Relaxed structures from a DFT study of interstitial Si in Ga3AlP4 (P-43m)

They can include metastable forms and reference structures, such as a clean host or a free molecule. Learned potentials proposed many of the starting structures, and made any amorphous part.

A periodic cell (Al6Ga18P24Si, charge +1, net moment 1 μB), relaxed in HSE06 with forces of up to 0.20 eV/Å left:
49
Lattice="-5.4595 -5.4595 5.4595 -5.4595 5.4595 5.4595 -5.4595 0 -10.9189" pbc="T T T"
P -6.787 1.344 -6.864
Ga -8.178 -2.65 -5.474
Al -5.44 0.007 -5.456
Ga -8.196 2.555 -5.465
P -9.589 -4.008 -4.058
P -6.806 -1.338 -4.094
P -9.574 1.333 -4.074
Ga -10.904 2.785 -2.767
Ga -5.45 -2.709 -2.736
Ga -10.951 -2.613 -2.683
Ga -8.179 -0.006 -2.721
Ga -2.705 -0.009 -2.729
Ga -5.379 2.627 -2.642
P -4.091 -1.351 -1.382
P -12.27 1.4 -1.388
P -9.55 4.097 -1.355
P -6.795 -4.053 -1.337
P -9.542 -1.333 -1.33
P -6.832 1.345 -1.341
Ga -8.182 -2.709 0.02
Al -10.891 0.038 0.004
Al -5.457 -0.022 -0.005
Al -0.041 0.006 0.011
Ga -8.188 2.728 0.003
Si -13.783 -0.283 0.158
P -4.077 1.347 1.324
P -6.817 4.093 1.345
P -9.526 -4.107 1.363
P -12.201 -1.398 1.42
P -6.819 -1.356 1.372
P -9.552 1.384 1.378
Ga -5.515 2.638 2.631
Ga -5.452 -2.716 2.719
Ga -8.198 -0.007 2.72
Ga -2.724 -0.003 2.694
Ga -13.661 0.043 2.854
P -4.122 4.07 3.99
P -6.805 -4.081 4.074
P -9.548 -1.368 4.101
P -4.091 -1.338 4.07
P -6.834 1.356 4.083
Ga -8.173 -2.734 5.443
Al -5.459 0.005 5.434
Ga -8.19 2.745 5.423
Al -10.912 0.002 5.455
P -6.825 -1.341 6.796
P -9.565 1.4 6.783
P -6.828 4.098 6.792
Ga -8.177 0.051 8.088

A periodic cell (Al6Ga18P24Si), relaxed in HSE06 with forces of up to 0.13 eV/Å left:
49
Lattice="-5.4595 -5.4595 5.4595 -5.4595 5.4595 5.4595 -5.4595 0 -10.9189" pbc="T T T"
Ga -8.129 -0.018 -8.18
P -9.51 -1.353 -6.835
P -6.835 1.409 -6.825
Ga -8.15 -2.717 -5.51
Ga -8.257 2.724 -5.505
Al -10.887 -0.033 -5.447
Al -5.446 0.097 -5.445
P -9.525 -4.047 -4.164
P -6.764 -1.385 -4.169
P -12.256 -1.356 -4.06
P -9.521 1.322 -4.093
P -12.2 4.09 -4.083
Ga -8.156 -0.1 -2.793
Ga -10.9 -2.749 -2.743
Ga -13.627 -0.005 -2.718
Ga -10.867 2.683 -2.731
Ga -2.669 0.118 -2.63
P -9.599 4.368 -1.581
P -6.764 -4.022 -1.407
P -9.515 -1.407 -1.383
P -3.994 -1.401 -1.38
P -6.699 1.182 -1.436
P -12.225 1.337 -1.34
Ga -8.162 -2.746 0.018
Al -10.944 -0.14 -0.012
Al -5.352 -0.119 0.006
Al -16.339 0.001 -0.016
Ga -8.162 1.905 0.147
P -8.836 4.004 0.413
Si -6.788 4.298 1.337
P -9.556 -4.027 1.427
P -12.341 -1.415 1.35
P -6.767 -1.412 1.373
P -4.07 1.289 1.39
P -9.656 0.977 1.591
Ga -13.547 0.143 2.615
Ga -5.544 2.652 2.635
Ga -10.831 2.763 2.672
Ga -10.926 -2.663 2.76
Ga -5.404 -2.747 2.754
Ga -8.106 -0.207 2.877
P -4.154 4.071 4.021
P -6.793 1.306 4.116
P -6.779 -4.015 4.192
P -9.542 -1.437 4.209
Al -10.818 0.118 5.405
Ga -8.1 2.727 5.47
Ga -8.174 -2.755 5.575
P -9.473 1.405 6.837

A periodic cell (Al6Ga18P24Si, charge -1, net moment 1 μB), relaxed in HSE06:
49
Lattice="-5.4595 -5.4595 5.4595 -5.4595 5.4595 5.4595 -5.4595 0 -10.9189" pbc="T T T"
Ga -8.13 -0.017 -8.183
P -6.828 1.397 -6.811
Ga -8.154 -2.701 -5.526
Al -10.888 -0.035 -5.452
Ga -8.217 2.746 -5.481
Al -5.425 0.063 -5.439
P -9.538 -4.022 -4.183
P -6.781 -1.388 -4.159
P -12.252 -1.363 -4.056
P -9.514 1.324 -4.113
P -12.233 4.077 -4.109
Ga -8.164 -0.082 -2.777
Ga -10.884 2.68 -2.775
Ga -10.894 -2.745 -2.724
Ga -13.622 -0.01 -2.703
Ga -2.7 0.063 -2.664
P -9.664 4.38 -1.684
P -9.507 -1.405 -1.368
P -4.035 -1.4 -1.367
P -6.745 1.22 -1.437
P -12.219 1.348 -1.351
Ga -8.16 -2.766 0.023
Al -10.902 -0.094 -0.008
Al -5.395 -0.073 -0.01
Al -16.341 -0.004 -0.013
P -8.886 4.024 0.276
Ga -7.833 2.012 0.437
Si -6.816 4.201 1.333
P -9.565 -4.031 1.431
P -12.292 -1.393 1.357
P -6.786 -1.395 1.368
P -4.07 1.292 1.392
P -9.606 1.042 1.558
Ga -13.562 0.141 2.585
Ga -5.432 -2.753 2.734
Ga -10.839 2.742 2.672
Ga -5.515 2.665 2.67
Ga -10.916 -2.682 2.782
Ga -8.149 -0.194 2.875
P -4.07 -1.358 4.064
P -6.802 1.298 4.117
P -12.235 1.408 4.054
P -4.112 4.08 4.07
P -6.793 -4.054 4.162
P -9.543 -1.45 4.228
Al -10.855 0.072 5.428
Ga -8.135 2.71 5.454
Ga -8.163 -2.773 5.568
P -9.494 1.38 6.841

A periodic cell (Al6Ga18P24Si, charge -2), relaxed in HSE06 with forces of up to 0.12 eV/Å left:
49
Lattice="-5.4595 -5.4595 5.4595 -5.4595 5.4595 5.4595 -5.4595 0 -10.9189" pbc="T T T"
Al -5.43 0 -10.845
Ga -8.066 -0.022 -8.177
P -6.772 1.372 -6.738
P -9.501 4.091 -6.697
Ga -8.148 -2.683 -5.518
Al -10.877 -0.086 -5.439
Al -5.296 -0.018 -5.437
Ga -8.135 2.732 -5.404
P -6.735 -1.384 -4.162
P -9.49 -4.003 -4.144
P -9.467 1.248 -4.12
P -12.254 -1.386 -4.034
Ga -11.006 2.495 -2.887
Ga -10.884 -2.76 -2.693
Ga -8.103 -0.091 -2.725
Ga -13.665 -0.045 -2.691
Ga -2.67 -0.019 -2.729
P -10.206 4.458 -2.113
P -6.773 -4.041 -1.389
P -4.067 -1.365 -1.371
P -9.506 -1.4 -1.334
P -12.273 1.285 -1.33
P -6.75 1.253 -1.347
P -8.688 4.388 -0.497
Al -10.908 -0.088 0.039
Al -5.387 -0.055 0.046
Ga -8.147 -2.761 0.053
Ga -7.976 2.393 0.288
P -6.775 -1.389 1.406
P -4.037 1.311 1.444
P -9.547 -4.029 1.47
P -12.252 -1.412 1.457
P -9.581 1.208 1.467
Si -6.709 3.983 1.513
Ga -13.616 0.034 2.699
Ga -10.87 2.756 2.725
Ga -5.428 -2.783 2.756
Ga -8.16 -0.094 2.813
Ga -10.866 -2.705 2.86
Ga -5.357 2.679 2.873
P -4.051 -1.358 4.041
P -6.799 -4.105 4.156
P -9.512 -1.373 4.229
P -6.783 1.28 4.16
Ga -8.224 2.674 5.414
Ga -8.157 -2.773 5.544
Al -10.976 -0.023 5.491
P -6.856 3.999 6.748
P -9.545 1.326 6.83

A periodic cell (Al6Ga18P24Si, charge +4), relaxed in DD-RSH-CAM:
49
Lattice="-5.4595 -5.4595 5.4595 -5.4595 5.4595 5.4595 -5.4595 0 -10.9189" pbc="T T T"
Ga -8.122 0.055 -8.038
P -9.496 -1.38 -6.8
P -6.747 1.412 -6.776
Ga -8.109 -2.739 -5.467
Al -10.847 0.003 -5.44
Al -5.408 -0.002 -5.437
Ga -8.113 2.75 -5.394
P -12.156 4.168 -4.157
P -9.505 -4.133 -4.128
P -6.791 -1.345 -4.097
P -9.496 1.363 -4.108
P -12.195 -1.336 -4.05
Ga -2.662 -0.048 -2.879
Ga -10.861 -2.746 -2.729
Ga -13.567 0.042 -2.718
Ga -8.156 -0.013 -2.723
Ga -10.757 2.655 -2.641
P -9.51 -1.379 -1.382
P -4.067 -1.354 -1.355
P -12.219 1.371 -1.356
P -6.798 1.375 -1.388
P -9.505 4.138 -1.357
P -14.947 -1.315 -1.318
Ga -8.166 -2.748 -0.033
Si -16.21 0.01 0.005
Al -10.847 -0.012 -0.014
Al -5.579 0.002 0.015
Al -2.742 0.018 -0.002
Ga -8.16 2.722 -0.03
P -9.492 1.364 1.344
P -6.731 4.074 1.291
P -9.502 -4.087 1.369
P -12.191 -1.351 1.364
P -6.835 -1.401 1.379
P -4.072 1.379 1.379
Ga -5.323 -2.64 2.638
Ga -10.972 2.635 2.626
Ga -10.872 -2.743 2.727
Ga -13.57 -0.04 2.719
Ga -8.171 -0.002 2.714
Ga -5.499 2.832 2.819
P -6.684 -4.148 4.149
P -9.504 -1.378 4.073
P -6.737 1.304 4.063
P -12.244 1.355 4.098
Al -10.845 0.009 5.414
Ga -8.117 2.604 5.405
Ga -8.121 -2.576 5.501
P -9.496 1.347 6.822

A periodic cell (Al6Ga18P24Si, charge +3, net moment 1 μB), relaxed in DD-RSH-CAM:
49
Lattice="-5.4595 -5.4595 5.4595 -5.4595 5.4595 5.4595 -5.4595 0 -10.9189" pbc="T T T"
Ga -8.113 0.047 -8.047
P -9.494 -1.369 -6.802
P -6.741 1.413 -6.78
Ga -8.115 -2.741 -5.47
Al -10.846 0.009 -5.446
Al -5.411 -0.01 -5.445
Ga -8.116 2.745 -5.398
P -9.513 -4.122 -4.118
P -6.777 -1.371 -4.102
P -12.201 -1.327 -4.055
P -9.484 1.354 -4.103
P -12.154 4.147 -4.142
Ga -2.676 -0.022 -2.867
Ga -10.861 -2.731 -2.727
Ga -13.578 0.035 -2.711
Ga -8.135 -0.019 -2.732
Ga -10.776 2.666 -2.671
P -9.498 -1.372 -1.381
P -4.072 -1.372 -1.37
P -12.219 1.37 -1.359
P -6.791 1.378 -1.391
P -9.508 4.112 -1.354
P -14.963 -1.321 -1.308
Ga -8.155 -2.745 -0.033
Si -16.227 0.014 0.011
Al -10.852 -0.012 -0.018
Al -5.553 0.006 0.01
Al -2.741 0.004 -0.003
Ga -8.153 2.72 -0.023
P -9.49 1.352 1.337
P -6.749 4.085 1.316
P -9.518 -4.078 1.352
P -6.809 -1.401 1.369
P -12.203 -1.347 1.366
P -4.061 1.39 1.385
Ga -10.939 2.637 2.642
Ga -10.87 -2.732 2.726
Ga -5.332 -2.659 2.667
Ga -13.587 -0.037 2.728
Ga -8.153 -0.006 2.705
Ga -5.481 2.825 2.804
P -6.692 -4.129 4.145
P -9.511 -1.351 4.072
P -6.738 1.311 4.063
P -12.245 1.352 4.089
Al -10.863 0.008 5.429
Ga -8.122 2.598 5.423
Ga -8.126 -2.574 5.489
P -9.506 1.335 6.829

A periodic cell (Al6Ga18P24Si, charge +2), relaxed in DD-RSH-CAM:
49
Lattice="-5.4595 -5.4595 5.4595 -5.4595 5.4595 5.4595 -5.4595 0 -10.9189" pbc="T T T"
P -6.792 1.311 -6.853
Ga -8.187 -2.575 -5.463
Ga -8.184 2.58 -5.459
Al -5.442 0.01 -5.445
P -9.556 -4.085 -4.103
P -6.79 -1.329 -4.074
P -9.577 1.307 -4.073
P -4.08 1.354 -4.101
Ga -10.87 2.796 -2.783
Ga -10.959 -2.667 -2.687
Ga -5.446 -2.722 -2.723
Ga -8.169 0 -2.708
Ga -2.728 -0.018 -2.734
Ga -5.403 2.66 -2.675
P -9.522 -1.382 -1.359
P -4.103 -1.351 -1.367
P -12.27 1.379 -1.365
P -6.789 -4.07 -1.331
P -6.825 1.358 -1.343
P -9.561 4.086 -1.324
Ga -8.169 -2.731 0.031
Si -13.642 -0.012 -0.003
Al -10.799 0.01 0.003
Al -5.457 -0.005 -0.003
Al -0.113 0.005 -0.009
Ga -8.169 2.718 0.021
P -4.088 1.354 1.339
P -12.269 -1.369 1.36
P -1.396 -1.38 1.352
P -6.811 -1.349 1.36
P -9.537 1.378 1.392
P -6.811 4.094 1.362
Ga -5.467 -2.722 2.715
Ga -8.185 -0.018 2.732
Ga -2.744 -0.001 2.706
Ga -5.505 2.66 2.671
Ga -13.638 0.011 2.868
P -6.833 -4.08 4.063
P -9.563 -1.363 4.099
P -4.127 -1.328 4.071
P -6.833 1.357 4.098
P -4.1 4.089 4.096
Ga -8.203 -2.744 5.434
Al -5.476 0.009 5.443
Ga -8.207 2.728 5.423
Al -10.92 -0.018 5.458
P -6.813 -1.377 6.783
P -9.587 1.387 6.784
Ga -8.195 0.014 8.049

A periodic cell (Al6Ga18P24Si, charge +1, net moment 1 μB), relaxed in DD-RSH-CAM with forces of up to 0.21 eV/Å left:
49
Lattice="-5.4595 -5.4595 5.4595 -5.4595 5.4595 5.4595 -5.4595 0 -10.9189" pbc="T T T"
P -6.785 1.341 -6.858
Ga -8.188 -2.63 -5.459
Al -5.448 0.007 -5.454
Ga -8.199 2.568 -5.457
P -9.574 -4.058 -4.075
P -6.806 -1.332 -4.085
P -9.59 1.328 -4.066
Ga -10.909 2.799 -2.758
Ga -5.447 -2.71 -2.73
Ga -10.938 -2.629 -2.687
Ga -8.187 -0.004 -2.716
Ga -2.707 -0.002 -2.733
Ga -5.392 2.64 -2.651
P -4.09 -1.345 -1.381
P -12.282 1.376 -1.367
P -6.793 -4.057 -1.336
P -9.537 -1.344 -1.326
P -6.833 1.347 -1.34
P -9.557 4.099 -1.339
Ga -8.175 -2.716 0.027
Al -10.87 0.019 0.011
Al -5.454 -0.014 -0.008
Al -0.049 -0.001 0.003
Ga -8.185 2.727 0.01
Si -13.708 -0.202 0.057
P -1.377 -1.362 1.331
P -4.071 1.342 1.323
P -6.812 4.099 1.345
P -9.535 -4.106 1.358
P -12.241 -1.388 1.406
P -6.814 -1.345 1.368
P -9.552 1.382 1.38
Ga -5.508 2.639 2.629
Ga -5.454 -2.712 2.716
Ga -8.194 -0.002 2.724
Ga -2.719 -0.004 2.704
Ga -13.652 0.026 2.853
P -4.13 4.067 4.033
P -6.804 -4.082 4.073
P -9.555 -1.361 4.1
P -4.099 -1.333 4.074
P -6.826 1.356 4.088
Ga -8.179 -2.737 5.435
Al -5.462 0.003 5.444
Ga -8.192 2.741 5.419
Al -10.914 0.003 5.453
P -6.821 -1.355 6.792
P -9.571 1.398 6.782
Ga -8.19 0.025 8.076

A periodic cell (Al6Ga18P24Si), relaxed in DD-RSH-CAM:
49
Lattice="-5.4595 -5.4595 5.4595 -5.4595 5.4595 5.4595 -5.4595 0 -10.9189" pbc="T T T"
Ga -8.127 -0.019 -8.18
P -9.515 -1.35 -6.834
P -6.834 1.41 -6.822
Ga -8.151 -2.717 -5.513
Ga -8.266 2.725 -5.511
Al -10.886 -0.033 -5.445
Al -5.447 0.101 -5.445
P -9.529 -4.05 -4.168
P -6.762 -1.381 -4.174
P -12.252 -1.352 -4.061
P -9.523 1.32 -4.094
P -12.19 4.092 -4.081
Ga -8.153 -0.099 -2.792
Ga -10.898 -2.75 -2.742
Ga -13.628 -0.005 -2.716
Ga -10.861 2.681 -2.724
Ga -2.671 0.116 -2.633
P -9.596 4.369 -1.571
P -6.759 -4.019 -1.405
P -9.516 -1.404 -1.381
P -3.994 -1.4 -1.378
P -6.692 1.182 -1.434
P -12.222 1.332 -1.335
Ga -8.164 -2.746 0.019
Al -10.945 -0.144 -0.011
Al -5.351 -0.12 0.004
Al -16.339 -0.001 -0.018
Ga -8.16 1.902 0.154
P -8.841 4.008 0.423
P -12.346 -1.416 1.345
Si -6.785 4.298 1.32
P -9.561 -4.027 1.426
P -6.764 -1.408 1.368
P -4.073 1.282 1.388
P -9.666 0.968 1.593
Ga -13.545 0.145 2.615
Ga -5.551 2.646 2.628
Ga -10.829 2.767 2.668
Ga -10.928 -2.658 2.76
Ga -5.405 -2.747 2.753
Ga -8.106 -0.21 2.879
P -4.165 4.072 4.013
P -6.791 1.301 4.12
P -6.777 -4.018 4.194
P -9.545 -1.436 4.216
Al -10.812 0.126 5.402
Ga -8.094 2.729 5.472
Ga -8.174 -2.756 5.579
P -9.471 1.407 6.836

A periodic cell (Al6Ga18P24Si, charge -1, net moment 1 μB), relaxed in DD-RSH-CAM with forces of up to 0.11 eV/Å left:
49
Lattice="-5.4595 -5.4595 5.4595 -5.4595 5.4595 5.4595 -5.4595 0 -10.9189" pbc="T T T"
Ga -8.127 -0.019 -8.182
P -6.827 1.398 -6.808
Ga -8.156 -2.701 -5.528
Al -10.888 -0.035 -5.452
Ga -8.224 2.748 -5.486
Al -5.426 0.066 -5.439
P -9.541 -4.025 -4.186
P -6.778 -1.384 -4.165
P -12.249 -1.36 -4.058
P -9.515 1.32 -4.116
P -12.225 4.078 -4.107
Ga -8.164 -0.083 -2.777
Ga -10.88 2.676 -2.769
Ga -10.894 -2.746 -2.724
Ga -13.623 -0.011 -2.702
Ga -2.703 0.063 -2.665
P -9.662 4.38 -1.675
P -9.508 -1.405 -1.366
P -4.036 -1.4 -1.364
P -6.741 1.219 -1.436
P -12.217 1.343 -1.346
Ga -8.159 -2.767 0.024
Al -10.905 -0.099 -0.01
Al -5.395 -0.074 -0.012
Al -16.342 -0.005 -0.013
P -8.885 4.028 0.284
Ga -7.833 2.006 0.443
Si -6.81 4.208 1.322
P -9.57 -4.032 1.43
P -12.296 -1.394 1.353
P -6.784 -1.391 1.363
P -4.073 1.285 1.389
P -9.616 1.035 1.557
Ga -13.56 0.143 2.587
Ga -5.433 -2.752 2.733
Ga -10.838 2.746 2.668
Ga -5.518 2.661 2.664
Ga -10.917 -2.677 2.782
Ga -8.149 -0.195 2.875
P -4.074 -1.355 4.064
P -6.799 1.295 4.12
P -12.228 1.41 4.055
P -4.124 4.081 4.064
P -6.791 -4.056 4.163
P -9.545 -1.448 4.235
Al -10.848 0.082 5.425
Ga -8.131 2.712 5.455
Ga -8.162 -2.775 5.571
P -9.492 1.382 6.841

A periodic cell (Al6Ga18P24Si, charge -2), relaxed in DD-RSH-CAM with forces of up to 0.12 eV/Å left:
49
Lattice="-5.4595 -5.4595 5.4595 -5.4595 5.4595 5.4595 -5.4595 0 -10.9189" pbc="T T T"
Al -5.43 0.003 -10.842
Ga -8.06 -0.022 -8.177
P -6.771 1.372 -6.734
P -9.506 4.098 -6.693
Ga -8.148 -2.683 -5.521
Al -10.876 -0.089 -5.439
Al -5.298 -0.013 -5.436
Ga -8.137 2.735 -5.404
P -6.729 -1.383 -4.168
P -9.488 -4.008 -4.142
P -9.466 1.241 -4.124
P -12.251 -1.384 -4.036
Ga -11.004 2.488 -2.885
Ga -10.884 -2.762 -2.692
Ga -8.101 -0.097 -2.728
Ga -13.666 -0.045 -2.692
Ga -2.669 -0.015 -2.732
P -10.216 4.461 -2.105
P -6.77 -4.039 -1.389
P -4.065 -1.357 -1.369
P -9.508 -1.4 -1.333
P -6.745 1.246 -1.349
P -12.271 1.277 -1.324
P -8.686 4.395 -0.498
Al -10.91 -0.095 0.038
Al -5.386 -0.055 0.047
Ga -8.147 -2.76 0.053
Ga -7.982 2.386 0.282
P -6.773 -1.387 1.405
P -4.039 1.306 1.441
P -9.552 -4.028 1.469
P -12.252 -1.41 1.457
P -9.592 1.202 1.463
Si -6.708 3.986 1.505
Ga -13.617 0.032 2.706
Ga -10.866 2.761 2.725
Ga -5.428 -2.783 2.757
Ga -8.161 -0.093 2.812
Ga -10.867 -2.701 2.864
Ga -5.356 2.678 2.874
P -4.054 -1.354 4.039
P -6.797 -4.108 4.16
P -9.514 -1.367 4.234
P -6.78 1.277 4.163
Ga -8.223 2.674 5.412
Ga -8.158 -2.773 5.545
Al -10.978 -0.017 5.489
P -6.849 4 6.747
P -9.548 1.325 6.827

A periodic cell (Al6Ga18P24Si, charge +1, net moment 1 μB), relaxed in HSE06 with forces of up to 0.23 eV/Å left:
49
Lattice="-5.4595 -5.4595 5.4595 -5.4595 5.4595 5.4595 -5.4595 0 -10.9189" pbc="T T T"
P -6.787 1.343 -6.861
Ga -8.186 -2.636 -5.461
Al -5.448 0.005 -5.455
Ga -8.198 2.567 -5.46
P -9.577 -4.049 -4.07
P -6.81 -1.335 -4.084
P -9.585 1.335 -4.065
Ga -10.911 2.798 -2.759
Ga -5.445 -2.708 -2.732
Ga -10.939 -2.626 -2.686
Ga -8.186 -0.002 -2.716
Ga -2.706 -0.004 -2.733
Ga -5.388 2.636 -2.65
P -4.087 -1.347 -1.381
P -12.278 1.378 -1.371
P -6.793 -4.051 -1.337
P -9.535 -1.343 -1.328
P -6.835 1.35 -1.341
P -9.554 4.099 -1.348
Ga -8.175 -2.715 0.028
Al -10.873 0.019 0.013
Al -5.454 -0.015 -0.008
Al -0.047 0 0.002
Ga -8.188 2.727 0.008
Si -13.719 -0.214 0.071
P -1.377 -1.361 1.331
P -4.07 1.343 1.324
P -6.815 4.094 1.346
P -9.532 -4.107 1.359
P -12.24 -1.394 1.415
P -6.815 -1.348 1.37
P -9.55 1.382 1.382
Ga -5.511 2.636 2.628
Ga -5.454 -2.713 2.717
Ga -8.195 -0.004 2.724
Ga -2.72 -0.004 2.704
Ga -13.652 0.033 2.854
P -4.128 4.064 4.021
P -6.807 -4.08 4.07
P -9.552 -1.366 4.1
P -4.096 -1.335 4.073
P -6.83 1.357 4.085
Ga -8.177 -2.737 5.437
Al -5.461 0.006 5.443
Ga -8.191 2.741 5.42
Al -10.914 0.003 5.453
P -6.822 -1.353 6.795
P -9.57 1.401 6.783
Ga -8.188 0.031 8.078

A periodic cell (Al6Ga18P24Si, charge +1, net moment 1 μB), relaxed in DD-RSH-CAM with forces of up to 0.16 eV/Å left:
49
Lattice="-5.4595 -5.4595 5.4595 -5.4595 5.4595 5.4595 -5.4595 0 -10.9189" pbc="T T T"
P -6.777 1.338 -6.864
Ga -8.178 -2.638 -5.476
Al -5.445 0.002 -5.452
Ga -8.197 2.551 -5.464
P -9.573 -4.015 -4.069
P -6.804 -1.338 -4.088
P -9.59 1.327 -4.071
Ga -10.91 2.79 -2.76
Ga -5.439 -2.706 -2.735
Ga -10.944 -2.615 -2.685
Ga -8.185 -0.009 -2.724
Ga -2.705 0 -2.736
Ga -5.391 2.625 -2.645
P -4.086 -1.341 -1.381
P -12.278 1.394 -1.382
P -6.788 -4.05 -1.338
P -9.536 -1.34 -1.325
P -6.842 1.341 -1.338
P -9.555 4.096 -1.345
Ga -8.173 -2.711 0.028
Al -10.887 0.036 -0.001
Al -5.451 -0.011 -0.008
Al -0.047 0.005 0.01
Ga -8.185 2.73 0.011
Si -13.788 -0.275 0.161
P -4.064 1.343 1.322
P -6.809 4.096 1.349
P -9.534 -4.106 1.355
P -12.205 -1.392 1.406
P -6.813 -1.341 1.367
P -9.552 1.38 1.375
Ga -5.506 2.635 2.633
Ga -5.457 -2.713 2.714
Ga -8.197 -0.003 2.723
Ga -2.718 -0.007 2.7
Ga -13.655 0.037 2.86
P -4.12 4.071 4.003
P -6.805 -4.082 4.076
P -9.559 -1.363 4.095
P -4.098 -1.336 4.065
P -6.827 1.354 4.088
Ga -8.178 -2.73 5.434
Al -5.46 -0.002 5.435
Ga -8.196 2.739 5.417
Al -10.914 0.003 5.454
P -6.824 -1.347 6.792
P -9.572 1.399 6.783
P -6.835 4.093 6.787
Ga -8.183 0.043 8.089

A periodic cell (Al6Ga18P24Si), relaxed in DD-RSH-CAM with forces of up to 0.11 eV/Å left:
49
Lattice="-5.4595 -5.4595 5.4595 -5.4595 5.4595 5.4595 -5.4595 0 -10.9189" pbc="T T T"
P -6.886 -1.293 -9.471
P -6.839 1.399 -6.76
Si -9.615 4.129 -6.594
Ga -8.214 -2.726 -5.487
Al -5.463 0.016 -5.463
Al -11.01 -5.349 -5.336
Al -10.897 -0.017 -5.346
Ga -8.1 2.792 -5.315
P -12.265 -1.401 -4.061
P -6.835 -1.346 -4.134
P -9.567 -4.028 -4.048
P -9.537 1.375 -4.021
Ga -10.921 -2.719 -2.656
Ga -8.179 -0.008 -2.717
Ga -2.706 0.032 -2.736
Ga -10.98 2.716 -2.732
P -4.083 -1.388 -1.461
P -6.835 -4.018 -1.422
P -12.363 1.311 -1.39
P -6.796 1.393 -1.405
P -9.607 4.13 -1.411
P -9.546 -1.333 -1.332
Al -5.447 -0.031 -0.15
Ga -8.224 2.759 -0.119
Ga -8.162 -2.68 0.007
Al -10.928 0.03 -0.022
P -3.877 1.258 0.981
P -6.875 4.222 1.163
P -9.53 -4.077 1.34
P -6.759 -1.305 1.34
P -9.532 1.398 1.29
P -12.185 -1.295 1.446
Ga -5.29 2.779 1.919
Ga -10.92 2.741 2.64
Ga -10.843 -2.693 2.741
Ga -5.41 -2.706 2.695
Ga -13.66 0.029 2.719
Ga -8.144 0.08 2.664
Ga -2.806 0.094 2.795
P -6.751 -4.073 4.019
P -4.984 2.061 3.999
P -9.494 -1.273 4.066
P -4.136 -1.334 4.112
P -6.983 1.316 4.359
Ga -8.033 -2.641 5.3
Al -10.902 0.117 5.344
Ga -8.27 2.848 5.551
P -9.572 1.375 6.795
Ga -8.292 -0.101 8.143

A periodic cell (Al6Ga18P24Si, charge +3, atomic moments summing to 0.5 μB), relaxed in r2SCAN with forces of up to 0.11 eV/Å left:
49
Lattice="-5.4595 -5.4595 5.4595 -5.4595 5.4595 5.4595 -5.4595 0 -10.9189" pbc="T T T"
P -6.892 1.351 -6.818
Al -5.524 0.007 -5.47
Ga -8.249 2.739 -5.52
Ga -8.253 -2.752 -5.443
P -9.61 -4.094 -4.095
P -6.882 -1.373 -4.108
P -4.164 1.311 -4.057
P -9.623 1.412 -4.137
Ga -8.254 0.05 -2.872
Ga -11.052 -2.804 -2.786
Ga -5.577 -2.663 -2.668
Ga -2.757 -0.011 -2.701
Ga -10.966 2.719 -2.726
P -6.868 -4.116 -1.369
P -4.097 -1.407 -1.368
P -6.845 1.392 -1.384
P -9.626 4.132 -1.411
P -9.668 -1.316 -1.322
P -12.32 1.33 -1.337
Ga -8.25 -2.863 0.041
Si -11.063 0.005 -0.002
Al -8.164 0 -0.001
Al -5.355 -0.001 -0.004
Al -0.054 -0.02 0.017
Ga -8.248 2.885 -0.035
P -12.332 -1.326 1.319
P -9.667 1.329 1.317
P -6.84 -1.377 1.379
P -1.418 -1.384 1.38
P -4.115 1.372 1.4
P -6.868 4.094 1.393
Ga -10.886 -2.642 2.66
Ga -13.709 0.038 2.714
Ga -2.776 -0.033 2.737
Ga -5.503 2.719 2.734
Ga -5.428 -2.829 2.815
Ga -8.24 -0.03 2.869
P -6.879 -4.109 4.119
P -9.617 -1.383 4.148
P -4.13 -1.384 4.11
P -6.859 1.374 4.103
P -4.16 4.095 4.091
Ga -8.217 -2.752 5.484
Al -10.973 0.003 5.491
Al -5.504 -0.017 5.453
Ga -8.219 2.701 5.492
P -6.868 -1.366 6.822
P -9.58 1.34 6.838
Ga -8.239 -0.049 8.195

A periodic cell (Al6Ga18P24Si, charge +1, atomic moments summing to 0.4 μB), relaxed in r2SCAN with forces of up to 0.22 eV/Å left:
49
Lattice="-5.4595 -5.4595 5.4595 -5.4595 5.4595 5.4595 -5.4595 0 -10.9189" pbc="T T T"
P -6.796 1.345 -6.856
Ga -8.187 -2.631 -5.463
Ga -8.19 2.57 -5.454
Al -5.461 0.01 -5.443
P -9.548 -4.085 -4.096
P -6.825 -1.334 -4.071
P -9.587 1.338 -4.058
P -4.087 1.358 -4.081
Ga -10.899 2.829 -2.772
Ga -10.919 -2.669 -2.709
Ga -5.465 -2.714 -2.72
Ga -8.198 -0.004 -2.702
Ga -2.723 -0.008 -2.724
Ga -5.406 2.645 -2.633
P -4.099 -1.356 -1.373
P -12.263 1.403 -1.39
P -6.813 -4.053 -1.327
P -9.549 -1.36 -1.333
P -6.845 1.351 -1.331
P -9.559 4.107 -1.335
Si -13.592 -0.207 -0.057
Ga -8.193 -2.717 0.037
Al -10.876 0.006 0.004
Al -5.465 -0.017 0.003
Al -0.049 0.017 -0.009
Ga -8.202 2.723 0.018
P -1.386 -1.346 1.332
P -4.083 1.344 1.342
P -12.257 -1.392 1.433
P -6.834 -1.35 1.38
P -9.565 1.379 1.391
P -6.829 4.088 1.362
Ga -5.52 2.639 2.647
Ga -5.471 -2.707 2.729
Ga -8.211 -0.006 2.736
Ga -2.73 -0.003 2.717
Ga -13.653 0.027 2.847
P -6.826 -4.075 4.074
P -9.56 -1.369 4.119
P -4.108 -1.333 4.084
P -6.845 1.361 4.094
P -4.136 4.072 4.05
Ga -8.201 2.742 5.434
Ga -8.188 -2.739 5.455
Al -10.929 0.003 5.466
Al -5.475 0.009 5.455
P -6.822 -1.366 6.81
P -9.583 1.405 6.798
Ga -8.186 0.029 8.067
